Relaxed structures from a DFT study of O3 adsorbed on β-Si3N4(0001) with 6.0 Si-H and 6.0 NH per nm²

They can include metastable forms and reference structures, such as a clean host or a free molecule. Learned potentials proposed many of the starting structures, and made any amorphous part.

A slab (H36N60O3Si45), relaxed in r2SCAN+rVV10 with the first 60 atoms held:
144
Lattice="13.1581 0 0 -6.5791 11.3953 0 0 0 25" pbc="T T F"
H 10.907 0.976 5
H 6.859 1.361 5
H 1.971 1.461 5
H 4.328 4.775 5
H 0.28 5.159 5
H 8.55 5.26 5
H -2.251 8.573 5
H 6.859 8.957 5
H 1.971 9.058 5
H 4.546 1.866 5.36
H -0.657 2.727 5.36
H 9.268 3.005 5.359
H -2.033 5.664 5.36
H 5.922 6.525 5.36
H 2.689 6.803 5.359
H 4.546 9.463 5.36
H -0.657 10.323 5.36
H -3.89 10.602 5.359
N 8.772 0 6.197
Si 10.487 0.212 6.197
Si 7.731 1.379 6.197
Si 1.52 2.207 6.197
N -0.203 2.392 6.197
N 4.609 2.426 6.197
N 8.752 2.779 6.197
N 2.193 3.798 6.197
Si 3.908 4.011 6.197
Si 1.152 5.177 6.197
Si 8.099 6.006 6.197
N -1.97 6.225 6.197
N 6.376 6.191 6.197
N 2.173 6.577 6.197
N -4.386 7.597 6.197
Si -2.672 7.809 6.197
Si 7.731 8.975 6.197
Si 1.52 9.804 6.197
N -0.203 9.989 6.197
N 4.609 10.023 6.197
N -4.406 10.375 6.197
N 4.386 0 7.649
N 10.985 1.02 7.649
N 1.97 1.372 7.649
N 6.782 1.406 7.649
Si 5.059 1.591 7.649
Si -1.152 2.42 7.649
Si 9.251 3.586 7.649
N -2.193 3.799 7.649
N 4.406 4.818 7.649
N 0.203 5.205 7.649
N 8.549 5.171 7.649
Si -1.52 5.389 7.649
Si 5.427 6.218 7.649
Si 2.672 7.384 7.649
N 4.386 7.597 7.649
N -2.173 8.617 7.649
N 1.97 8.969 7.649
N 6.782 9.003 7.649
Si 5.059 9.188 7.649
Si -1.152 10.017 7.649
Si -3.908 11.183 7.649
N 8.775 0.004 9.111
Si 10.493 0.203 9.101
Si 7.741 1.388 9.096
Si 1.504 2.21 9.095
N -0.222 2.391 9.104
N 4.612 2.411 9.104
N 8.762 2.793 9.103
N 2.191 3.796 9.111
Si 3.907 3.999 9.094
Si 1.16 5.183 9.094
Si 8.09 6.008 9.095
N -1.961 6.213 9.102
N 6.362 6.189 9.102
N 2.181 6.588 9.103
N -4.385 7.596 9.107
Si -2.67 7.799 9.094
Si 7.74 8.981 9.093
Si 1.511 9.812 9.094
N -0.218 9.992 9.104
N 4.616 10.009 9.102
N -4.398 10.388 9.105
N 1.963 1.385 10.539
N 6.792 1.393 10.535
N 4.382 4.819 10.532
N 0.215 5.19 10.535
N 8.562 5.188 10.533
N -2.197 8.619 10.533
N 1.983 8.989 10.531
N 6.793 8.98 10.531
N 10.978 1.009 10.55
Si 5.078 1.59 10.57
Si -1.165 2.407 10.572
Si 9.243 3.6 10.575
Si -1.504 5.392 10.569
Si 5.419 6.201 10.566
Si 2.667 7.405 10.564
Si 5.077 9.179 10.562
Si -1.162 10.004 10.569
Si -3.918 11.197 10.573
N 4.383 0.001 10.681
N -2.191 3.8 10.676
N 4.388 7.591 10.667
N 6.434 6.161 11.949
N 4.595 10.069 11.94
Si 10.468 0.229 12.02
Si 7.708 1.356 12.011
Si 1.565 2.21 12.009
N -0.151 2.406 11.976
N 4.596 2.49 11.951
N 8.706 2.745 11.956
Si 3.898 4.054 12.01
Si 1.129 5.166 12.007
Si 8.141 5.988 12.014
N -1.971 6.29 11.953
N 2.127 6.553 11.952
Si -2.683 7.847 12.01
Si 7.7 8.939 12.008
Si 1.56 9.796 12.009
N -0.146 9.96 11.95
N -4.465 10.337 11.954
N 8.772 0 12.15
N 2.193 3.811 12.156
N 8.772 7.593 12.152
H -0.514 3.056 12.67
H 4.587 1.949 12.806
H 9.312 2.877 12.761
H -2.032 5.721 12.792
H 5.971 6.445 12.803
H 2.607 6.812 12.803
H 4.596 9.537 12.801
H -0.602 10.266 12.799
H -3.962 10.572 12.801
H 2.011 1.403 13.165
H 6.782 1.356 13.165
H 4.372 4.837 13.171
H 0.211 5.176 13.167
H 8.58 5.19 13.175
H -2.215 8.639 13.168
H 2.002 8.993 13.17
H 6.782 8.955 13.168
H 11.865 1.32 13.289
O 10.941 1.035 13.358
O -2.125 3.95 14.028
O -2.068 4.118 15.243

A slab (H36N60O3Si45), relaxed in r2SCAN+rVV10 with the first 60 atoms held:
144
Lattice="13.1581 0 0 -6.5791 11.3953 0 0 0 25" pbc="T T F"
H 10.907 0.976 5
H 6.859 1.361 5
H 1.971 1.461 5
H 4.328 4.775 5
H 0.28 5.159 5
H 8.55 5.26 5
H -2.251 8.573 5
H 6.859 8.957 5
H 1.971 9.058 5
H 4.546 1.866 5.36
H -0.657 2.727 5.36
H 9.268 3.005 5.359
H -2.033 5.664 5.36
H 5.922 6.525 5.36
H 2.689 6.803 5.359
H 4.546 9.463 5.36
H -0.657 10.323 5.36
H -3.89 10.602 5.359
N 8.772 0 6.197
Si 10.487 0.212 6.197
Si 7.731 1.379 6.197
Si 1.52 2.207 6.197
N -0.203 2.392 6.197
N 4.609 2.426 6.197
N 8.752 2.779 6.197
N 2.193 3.798 6.197
Si 3.908 4.011 6.197
Si 1.152 5.177 6.197
Si 8.099 6.006 6.197
N -1.97 6.225 6.197
N 6.376 6.191 6.197
N 2.173 6.577 6.197
N -4.386 7.597 6.197
Si -2.672 7.809 6.197
Si 7.731 8.975 6.197
Si 1.52 9.804 6.197
N -0.203 9.989 6.197
N 4.609 10.023 6.197
N -4.406 10.375 6.197
N 4.386 0 7.649
N 10.985 1.02 7.649
N 1.97 1.372 7.649
N 6.782 1.406 7.649
Si 5.059 1.591 7.649
Si -1.152 2.42 7.649
Si 9.251 3.586 7.649
N -2.193 3.799 7.649
N 4.406 4.818 7.649
N 0.203 5.205 7.649
N 8.549 5.171 7.649
Si -1.52 5.389 7.649
Si 5.427 6.218 7.649
Si 2.672 7.384 7.649
N 4.386 7.597 7.649
N -2.173 8.617 7.649
N 1.97 8.969 7.649
N 6.782 9.003 7.649
Si 5.059 9.188 7.649
Si -1.152 10.017 7.649
Si -3.908 11.183 7.649
N 8.772 0 9.109
Si 10.487 0.202 9.095
Si 7.737 1.385 9.096
Si 1.511 2.212 9.094
N -0.218 2.393 9.103
N 4.616 2.414 9.101
N 8.76 2.791 9.103
N 2.194 3.799 9.108
Si 3.911 3.999 9.097
Si 1.161 5.183 9.095
Si 8.089 6.011 9.095
N -1.963 6.212 9.104
N 6.36 6.193 9.105
N 2.181 6.59 9.105
N -4.386 7.598 9.108
Si -2.67 7.8 9.096
Si 7.739 8.983 9.095
Si 1.509 9.808 9.096
N -0.218 9.988 9.103
N 4.617 10.01 9.104
N -4.401 10.389 9.102
N 10.962 1.022 10.533
N 1.979 1.389 10.533
N 6.791 1.387 10.534
N 4.385 4.818 10.536
N 0.213 5.183 10.533
N 8.564 5.191 10.532
N -2.195 8.618 10.533
N 1.978 8.988 10.536
N 6.793 8.985 10.536
Si 5.073 1.589 10.57
Si -1.162 2.405 10.568
Si 9.243 3.601 10.569
Si -1.503 5.387 10.569
Si 5.416 6.203 10.572
Si 2.662 7.402 10.572
Si 5.076 9.187 10.571
Si -1.163 10.005 10.57
Si -3.914 11.197 10.57
N 4.385 -0.001 10.661
N -2.193 3.798 10.677
N 4.385 7.598 10.681
N 4.595 2.48 11.949
N -1.974 6.287 11.95
Si 10.47 0.255 12.008
Si 7.696 1.352 12.014
Si 1.563 2.197 12.01
N -0.144 2.366 11.95
N 8.699 2.743 11.95
Si 3.901 4.04 12.014
Si 1.124 5.145 12.009
Si 8.142 5.998 12.008
N 6.436 6.162 11.951
N 2.116 6.542 11.953
Si -2.678 7.851 12.013
Si 7.708 8.95 12.013
Si 1.551 9.797 12.012
N -0.152 9.971 11.955
N 4.604 10.091 11.952
N -4.455 10.343 11.955
N 8.769 0.002 12.155
N 2.193 3.798 12.152
N -4.383 7.598 12.153
H 4.522 1.915 12.791
H -0.605 2.656 12.803
H 9.178 3.001 12.803
H -1.984 5.747 12.805
H 5.974 6.444 12.806
H 2.613 6.782 12.801
H 4.569 9.541 12.801
H -0.611 10.312 12.792
H -3.934 10.582 12.793
H 10.946 1.041 13.168
H 1.998 1.395 13.173
H 6.786 1.375 13.177
H 4.369 4.836 13.17
H 0.206 5.16 13.169
H 8.584 5.196 13.17
H -2.203 8.626 13.175
H 2.001 8.995 13.17
H 6.788 8.962 13.172
O 4.26 0.057 14.006
O 3.889 0.641 15.098
O 3.853 1.911 15.07

A slab (H36N60O3Si45), relaxed in r2SCAN+rVV10 with the first 60 atoms held:
144
Lattice="13.1581 0 0 -6.5791 11.3953 0 0 0 25" pbc="T T F"
H 10.907 0.976 5
H 6.859 1.361 5
H 1.971 1.461 5
H 4.328 4.775 5
H 0.28 5.159 5
H 8.55 5.26 5
H -2.251 8.573 5
H 6.859 8.957 5
H 1.971 9.058 5
H 4.546 1.866 5.36
H -0.657 2.727 5.36
H 9.268 3.005 5.359
H -2.033 5.664 5.36
H 5.922 6.525 5.36
H 2.689 6.803 5.359
H 4.546 9.463 5.36
H -0.657 10.323 5.36
H -3.89 10.602 5.359
N 8.772 0 6.197
Si 10.487 0.212 6.197
Si 7.731 1.379 6.197
Si 1.52 2.207 6.197
N -0.203 2.392 6.197
N 4.609 2.426 6.197
N 8.752 2.779 6.197
N 2.193 3.798 6.197
Si 3.908 4.011 6.197
Si 1.152 5.177 6.197
Si 8.099 6.006 6.197
N -1.97 6.225 6.197
N 6.376 6.191 6.197
N 2.173 6.577 6.197
N -4.386 7.597 6.197
Si -2.672 7.809 6.197
Si 7.731 8.975 6.197
Si 1.52 9.804 6.197
N -0.203 9.989 6.197
N 4.609 10.023 6.197
N -4.406 10.375 6.197
N 4.386 0 7.649
N 10.985 1.02 7.649
N 1.97 1.372 7.649
N 6.782 1.406 7.649
Si 5.059 1.591 7.649
Si -1.152 2.42 7.649
Si 9.251 3.586 7.649
N -2.193 3.799 7.649
N 4.406 4.818 7.649
N 0.203 5.205 7.649
N 8.549 5.171 7.649
Si -1.52 5.389 7.649
Si 5.427 6.218 7.649
Si 2.672 7.384 7.649
N 4.386 7.597 7.649
N -2.173 8.617 7.649
N 1.97 8.969 7.649
N 6.782 9.003 7.649
Si 5.059 9.188 7.649
Si -1.152 10.017 7.649
Si -3.908 11.183 7.649
N 8.772 0 9.108
Si 10.487 0.202 9.095
Si 7.738 1.384 9.096
Si 1.511 2.211 9.097
N -0.219 2.392 9.103
N 4.618 2.415 9.101
N 8.761 2.79 9.103
N 2.193 3.798 9.108
Si 3.909 4 9.097
Si 1.161 5.183 9.095
Si 8.089 6.011 9.095
N -1.964 6.211 9.103
N 6.36 6.192 9.104
N 2.181 6.59 9.104
N -4.387 7.597 9.108
Si -2.67 7.799 9.096
Si 7.74 8.983 9.097
Si 1.509 9.808 9.095
N -0.218 9.988 9.103
N 4.616 10.01 9.105
N -4.399 10.388 9.103
N 10.96 1.022 10.533
N 1.981 1.39 10.534
N 6.791 1.387 10.533
N 4.381 4.822 10.534
N 0.213 5.184 10.532
N 8.563 5.19 10.532
N -2.194 8.617 10.533
N 1.981 8.988 10.536
N 6.794 8.988 10.536
Si 5.073 1.591 10.572
Si -1.161 2.405 10.57
Si 9.244 3.602 10.569
Si -1.502 5.388 10.569
Si 5.416 6.203 10.571
Si 2.664 7.4 10.571
Si 5.079 9.188 10.572
Si -1.162 10.004 10.57
Si -3.913 11.199 10.571
N 4.386 0 10.661
N -2.193 3.798 10.677
N 4.387 7.598 10.681
N 4.6 2.486 11.948
N -1.976 6.286 11.95
Si 10.471 0.254 12.009
Si 7.696 1.352 12.011
Si 1.563 2.194 12.014
N -0.145 2.364 11.951
N 8.7 2.742 11.95
Si 3.9 4.043 12.012
Si 1.124 5.144 12.008
Si 8.142 5.998 12.008
N 6.436 6.161 11.951
N 2.116 6.542 11.952
Si -2.679 7.85 12.013
Si 7.709 8.951 12.012
Si 1.551 9.795 12.012
N -0.151 9.961 11.955
N 4.604 10.091 11.953
N -4.448 10.34 11.955
N 8.767 0.001 12.152
N 2.194 3.798 12.154
N -4.384 7.598 12.153
H 4.535 1.926 12.793
H -0.605 2.661 12.802
H 9.174 3.002 12.805
H -1.993 5.743 12.803
H 5.974 6.444 12.805
H 2.616 6.779 12.8
H 4.572 9.542 12.803
H -0.623 10.265 12.801
H -3.931 10.577 12.795
H 10.941 1.04 13.171
H 2 1.393 13.176
H 6.785 1.377 13.175
H 4.368 4.84 13.168
H 0.205 5.161 13.168
H 8.585 5.195 13.169
H -2.204 8.626 13.174
H 2.002 8.996 13.172
H 6.789 8.964 13.171
O 4.516 0.001 13.984
O 4.798 0.582 15.102
O 4.704 1.848 15.117

A slab (H36N60O3Si45), relaxed in r2SCAN+rVV10 with the first 60 atoms held:
144
Lattice="13.1581 0 0 -6.5791 11.3953 0 0 0 25" pbc="T T F"
H 10.907 0.976 5
H 6.859 1.361 5
H 1.971 1.461 5
H 4.328 4.775 5
H 0.28 5.159 5
H 8.55 5.26 5
H -2.251 8.573 5
H 6.859 8.957 5
H 1.971 9.058 5
H 4.546 1.866 5.36
H -0.657 2.727 5.36
H 9.268 3.005 5.359
H -2.033 5.664 5.36
H 5.922 6.525 5.36
H 2.689 6.803 5.359
H 4.546 9.463 5.36
H -0.657 10.323 5.36
H -3.89 10.602 5.359
N 8.772 0 6.197
Si 10.487 0.212 6.197
Si 7.731 1.379 6.197
Si 1.52 2.207 6.197
N -0.203 2.392 6.197
N 4.609 2.426 6.197
N 8.752 2.779 6.197
N 2.193 3.798 6.197
Si 3.908 4.011 6.197
Si 1.152 5.177 6.197
Si 8.099 6.006 6.197
N -1.97 6.225 6.197
N 6.376 6.191 6.197
N 2.173 6.577 6.197
N -4.386 7.597 6.197
Si -2.672 7.809 6.197
Si 7.731 8.975 6.197
Si 1.52 9.804 6.197
N -0.203 9.989 6.197
N 4.609 10.023 6.197
N -4.406 10.375 6.197
N 4.386 0 7.649
N 10.985 1.02 7.649
N 1.97 1.372 7.649
N 6.782 1.406 7.649
Si 5.059 1.591 7.649
Si -1.152 2.42 7.649
Si 9.251 3.586 7.649
N -2.193 3.799 7.649
N 4.406 4.818 7.649
N 0.203 5.205 7.649
N 8.549 5.171 7.649
Si -1.52 5.389 7.649
Si 5.427 6.218 7.649
Si 2.672 7.384 7.649
N 4.386 7.597 7.649
N -2.173 8.617 7.649
N 1.97 8.969 7.649
N 6.782 9.003 7.649
Si 5.059 9.188 7.649
Si -1.152 10.017 7.649
Si -3.908 11.183 7.649
N 8.772 0 9.109
Si 10.489 0.201 9.096
Si 7.74 1.385 9.095
Si 1.51 2.212 9.095
N -0.219 2.393 9.104
N 4.615 2.413 9.103
N 8.76 2.792 9.104
N 2.192 3.799 9.108
Si 3.908 4.001 9.095
Si 1.16 5.186 9.096
Si 8.088 6.01 9.095
N -1.965 6.21 9.105
N 6.361 6.188 9.103
N 2.181 6.589 9.101
N -4.387 7.596 9.108
Si -2.671 7.799 9.095
Si 7.738 8.982 9.096
Si 1.51 9.807 9.096
N -0.218 9.989 9.104
N 4.617 10.011 9.103
N -4.398 10.388 9.104
N 10.963 1.018 10.536
N 1.984 1.392 10.533
N 6.792 1.386 10.533
N 4.387 4.818 10.533
N 0.214 5.187 10.536
N 8.559 5.189 10.536
N -2.198 8.62 10.532
N 1.983 8.986 10.533
N 6.792 8.983 10.533
Si 5.077 1.59 10.569
Si -1.162 2.403 10.572
Si 9.243 3.601 10.571
Si -1.501 5.387 10.572
Si 5.418 6.206 10.57
Si 2.667 7.397 10.57
Si 5.075 9.185 10.57
Si -1.161 10.003 10.569
Si -3.914 11.199 10.569
N 4.386 0.001 10.678
N -2.193 3.797 10.681
N 4.388 7.596 10.662
N 2.134 6.537 11.949
Si 10.477 0.244 12.011
Si 7.702 1.343 12.008
Si 1.561 2.199 12.009
N -0.145 2.36 11.953
N 4.602 2.491 11.95
N 8.697 2.74 11.952
Si 3.894 4.053 12.01
Si 1.129 5.157 12.014
Si 8.133 5.999 12.013
N 6.429 6.164 11.956
N -1.976 6.291 11.951
Si -2.687 7.851 12.008
Si 7.697 8.949 12.013
Si 1.561 9.787 12.014
N -0.146 9.96 11.95
N 4.6 10.078 11.955
N -4.458 10.34 11.95
N 2.193 3.799 12.152
N 8.769 7.599 12.153
N 2.193 11.392 12.155
H 4.58 1.947 12.803
H -0.601 2.67 12.801
H 9.19 2.984 12.801
H -1.988 5.751 12.806
H 5.961 6.497 12.794
H 2.661 6.756 12.79
H 4.536 9.511 12.793
H -0.608 10.246 12.804
H -3.985 10.602 12.805
H 10.947 1.035 13.17
H 2.007 1.397 13.17
H 6.784 1.362 13.168
H 4.372 4.833 13.173
H 0.206 5.164 13.169
H 8.582 5.196 13.171
H -2.213 8.635 13.17
H 1.997 8.988 13.176
H 6.788 8.971 13.174
O 4.388 7.46 14.009
O 2.993 6.176 15.075
O 4.069 6.85 15.103

A slab (H36N60O3Si45), relaxed in r2SCAN+rVV10 with the first 60 atoms held:
144
Lattice="13.1581 0 0 -6.5791 11.3953 0 0 0 25" pbc="T T F"
H 10.907 0.976 5
H 6.859 1.361 5
H 1.971 1.461 5
H 4.328 4.775 5
H 0.28 5.159 5
H 8.55 5.26 5
H -2.251 8.573 5
H 6.859 8.957 5
H 1.971 9.058 5
H 4.546 1.866 5.36
H -0.657 2.727 5.36
H 9.268 3.005 5.359
H -2.033 5.664 5.36
H 5.922 6.525 5.36
H 2.689 6.803 5.359
H 4.546 9.463 5.36
H -0.657 10.323 5.36
H -3.89 10.602 5.359
N 8.772 0 6.197
Si 10.487 0.212 6.197
Si 7.731 1.379 6.197
Si 1.52 2.207 6.197
N -0.203 2.392 6.197
N 4.609 2.426 6.197
N 8.752 2.779 6.197
N 2.193 3.798 6.197
Si 3.908 4.011 6.197
Si 1.152 5.177 6.197
Si 8.099 6.006 6.197
N -1.97 6.225 6.197
N 6.376 6.191 6.197
N 2.173 6.577 6.197
N -4.386 7.597 6.197
Si -2.672 7.809 6.197
Si 7.731 8.975 6.197
Si 1.52 9.804 6.197
N -0.203 9.989 6.197
N 4.609 10.023 6.197
N -4.406 10.375 6.197
N 4.386 0 7.649
N 10.985 1.02 7.649
N 1.97 1.372 7.649
N 6.782 1.406 7.649
Si 5.059 1.591 7.649
Si -1.152 2.42 7.649
Si 9.251 3.586 7.649
N -2.193 3.799 7.649
N 4.406 4.818 7.649
N 0.203 5.205 7.649
N 8.549 5.171 7.649
Si -1.52 5.389 7.649
Si 5.427 6.218 7.649
Si 2.672 7.384 7.649
N 4.386 7.597 7.649
N -2.173 8.617 7.649
N 1.97 8.969 7.649
N 6.782 9.003 7.649
Si 5.059 9.188 7.649
Si -1.152 10.017 7.649
Si -3.908 11.183 7.649
N 8.772 0 9.11
Si 10.488 0.201 9.095
Si 7.739 1.385 9.095
Si 1.508 2.211 9.094
N -0.218 2.393 9.103
N 4.615 2.412 9.104
N 8.761 2.791 9.103
N 2.192 3.799 9.115
Si 3.911 3.999 9.095
Si 1.16 5.187 9.095
Si 8.089 6.011 9.095
N -1.962 6.212 9.104
N 6.361 6.192 9.103
N 2.181 6.591 9.104
N -4.386 7.598 9.109
Si -2.67 7.8 9.095
Si 7.739 8.982 9.095
Si 1.509 9.808 9.095
N -0.218 9.99 9.103
N 4.616 10.01 9.103
N -4.399 10.389 9.104
N 10.964 1.021 10.533
N 1.983 1.39 10.531
N 6.792 1.388 10.534
N 4.384 4.819 10.528
N 0.214 5.186 10.533
N 8.564 5.19 10.532
N -2.196 8.621 10.532
N 1.981 8.987 10.534
N 6.791 8.983 10.533
Si 5.077 1.593 10.573
Si -1.162 2.405 10.568
Si 9.243 3.602 10.568
Si -1.502 5.389 10.569
Si 5.417 6.203 10.568
Si 2.661 7.399 10.573
Si 5.075 9.186 10.569
Si -1.16 10.004 10.569
Si -3.914 11.197 10.569
N 4.386 0.002 10.681
N -2.192 3.799 10.68
N 4.384 7.596 10.682
N -0.143 2.368 11.949
N 6.437 6.164 11.948
Si 10.475 0.254 12.008
Si 7.701 1.349 12.009
Si 1.561 2.189 12.008
N 4.605 2.494 11.955
N 8.699 2.743 11.951
Si 3.91 4.06 12.015
Si 1.116 5.153 12.013
Si 8.142 5.996 12.007
N -1.975 6.292 11.95
N 2.117 6.541 11.957
Si -2.683 7.853 12.007
Si 7.7 8.944 12.008
Si 1.561 9.793 12.01
N -0.145 9.962 11.952
N 4.604 10.088 11.952
N -4.461 10.338 11.951
N 8.772 0.001 12.155
N 2.196 3.8 12.163
N -4.385 7.598 12.155
H 4.554 1.949 12.806
H -0.598 2.693 12.792
H 9.194 2.986 12.799
H -2.004 5.745 12.801
H 5.974 6.45 12.801
H 2.647 6.74 12.798
H 4.554 9.533 12.797
H -0.602 10.277 12.798
H -3.968 10.583 12.8
H 4.391 4.888 13.131
H 10.947 1.041 13.169
H 1.995 1.38 13.163
H 6.786 1.365 13.171
H 0.177 5.149 13.152
H 8.586 5.195 13.169
H -2.212 8.638 13.17
H 2.006 8.993 13.171
H 6.785 8.96 13.17
O 3.287 3.095 14.849
O 2.33 5.043 14.921
O 2.453 3.875 15.41

A slab (H36N60O3Si45), relaxed in r2SCAN+rVV10 with the first 60 atoms held:
144
Lattice="13.1581 0 0 -6.5791 11.3953 0 0 0 25" pbc="T T F"
H 10.907 0.976 5
H 6.859 1.361 5
H 1.971 1.461 5
H 4.328 4.775 5
H 0.28 5.159 5
H 8.55 5.26 5
H -2.251 8.573 5
H 6.859 8.957 5
H 1.971 9.058 5
H 4.546 1.866 5.36
H -0.657 2.727 5.36
H 9.268 3.005 5.359
H -2.033 5.664 5.36
H 5.922 6.525 5.36
H 2.689 6.803 5.359
H 4.546 9.463 5.36
H -0.657 10.323 5.36
H -3.89 10.602 5.359
N 8.772 0 6.197
Si 10.487 0.212 6.197
Si 7.731 1.379 6.197
Si 1.52 2.207 6.197
N -0.203 2.392 6.197
N 4.609 2.426 6.197
N 8.752 2.779 6.197
N 2.193 3.798 6.197
Si 3.908 4.011 6.197
Si 1.152 5.177 6.197
Si 8.099 6.006 6.197
N -1.97 6.225 6.197
N 6.376 6.191 6.197
N 2.173 6.577 6.197
N -4.386 7.597 6.197
Si -2.672 7.809 6.197
Si 7.731 8.975 6.197
Si 1.52 9.804 6.197
N -0.203 9.989 6.197
N 4.609 10.023 6.197
N -4.406 10.375 6.197
N 4.386 0 7.649
N 10.985 1.02 7.649
N 1.97 1.372 7.649
N 6.782 1.406 7.649
Si 5.059 1.591 7.649
Si -1.152 2.42 7.649
Si 9.251 3.586 7.649
N -2.193 3.799 7.649
N 4.406 4.818 7.649
N 0.203 5.205 7.649
N 8.549 5.171 7.649
Si -1.52 5.389 7.649
Si 5.427 6.218 7.649
Si 2.672 7.384 7.649
N 4.386 7.597 7.649
N -2.173 8.617 7.649
N 1.97 8.969 7.649
N 6.782 9.003 7.649
Si 5.059 9.188 7.649
Si -1.152 10.017 7.649
Si -3.908 11.183 7.649
N 8.776 0.013 9.121
Si 10.497 0.215 9.102
Si 7.732 1.394 9.1
Si 1.483 2.17 9.15
N -0.233 2.431 9.097
N 4.605 2.407 9.095
N 8.754 2.797 9.102
Si 3.909 3.991 9.108
Si 1.157 5.177 9.108
Si 8.089 6.009 9.091
N -1.969 6.216 9.091
N 6.366 6.208 9.094
N 2.193 6.577 9.099
N 8.776 7.588 9.122
Si -2.668 7.804 9.092
Si 7.742 8.969 9.088
Si 1.517 9.82 9.088
N -0.207 9.991 9.094
N 4.621 10.02 9.102
N -4.344 10.32 9.069
N 2.188 3.776 9.214
N 10.989 1.044 10.538
N 1.823 1.205 10.537
N 6.783 1.428 10.542
N 4.438 4.818 10.541
N 0.198 5.247 10.549
N 8.526 5.188 10.539
Si 2.674 7.421 10.544
N -2.152 8.594 10.534
N 1.982 8.997 10.525
N 6.807 9.012 10.542
Si -3.866 11.129 10.524
Si 5.062 1.583 10.563
Si -1.183 2.475 10.556
Si 9.215 3.608 10.567
Si -1.529 5.412 10.559
Si 5.43 6.235 10.554
Si 5.085 9.206 10.568
Si -1.137 9.994 10.561
N -2.168 11.384 10.629
N 10.928 3.839 10.664
N 4.393 7.613 10.66
N 4.478 2.425 11.929
N -0.108 2.588 11.879
N 2.133 6.56 11.922
N -0.13 9.973 11.949
N 4.554 10.08 11.94
N -4.284 10.229 11.922
Si 10.481 0.272 12.01
Si 7.69 1.365 12.021
N 8.698 2.753 11.959
Si 4.089 4.066 12.043
Si 1.058 5.241 12.038
Si 8.114 5.996 12.01
N 6.421 6.21 11.952
N -2.027 6.275 11.975
Si -2.7 7.876 12.012
Si 7.732 8.954 12.012
Si 1.578 9.812 12.005
Si 0.996 1.282 12.092
N 8.774 0.024 12.155
N 8.765 7.58 12.171
H 0.148 0.098 12.321
N 2.337 4.058 12.503
H 3.926 1.853 12.576
H -2.486 5.636 12.618
H -0.5 2.967 12.733
H 9.235 2.962 12.79
H 5.976 6.587 12.778
H 2.621 6.796 12.777
H 4.55 9.546 12.799
H -0.584 10.332 12.78
H -3.899 10.6 12.784
H 10.977 1.05 13.165
H 6.767 1.383 13.174
H 4.66 4.775 13.199
H 8.562 5.181 13.163
H -0.622 5.865 13.217
H -2.196 8.635 13.171
H 2.024 9.004 13.161
H 6.82 9.042 13.173
O 2.039 1.441 13.309
O 0.129 5.263 13.366
O 2.205 3.347 13.552
